| Formula | System | Functional | Remark | log10(k/s⁻¹) from the adsorbed state at 250 °C |
|---|---|---|---|---|
| clean tungsten (110) surface | reaction Mo(NMe2)4 → Mo(NMe2)3* + NMe2* (Mo(NMe2)4 = tetrakis(dimethylamido)molybdenum) at a full inhibitor layer of acetylacetone (enol) (bound by Hacac → C5H7O2* + ½ H2; 2.7 per nm²), less one molecule per cell,, 1.48 nm² supercell, gas pressure 10 Pa | transition-state theory on rev-vdW-DF2//r2SCAN+rVV10 | not checked against measurements; from a constrained structure, not a true saddle; its electronic state is in doubt; the top may be a constrained point on the way into the layer; with estimated vibrations | -5.1 |
| NH2/OH/NH-terminated amorphous Si2N2O (1.7, 3.4 and 3.4 groups/nm², respectively) | reaction O-H* + MoOCl4 → O-MoCl4(OH)*, 1.18 nm² supercell, gas pressure 10 Pa | transition-state theory on rev-vdW-DF2//r2SCAN+rVV10 | this method missed its lab check on sticking probabilities; a higher saddle may lie on the way; its edge-sharing tetrahedra may be unusually reactive; one patch of a glass that a learned potential made; the slab has a lower form; with estimated vibrations | 6.4 |